Simulation summary

r2SCAN gives tetragonal TiPt₆Sn (space group P4/mmm, no. 123) a net moment of 0.00 μB/atom.
HSEsol predicts that SrY2O4 (space group R3m) has a net moment of 0.00 μB/atom.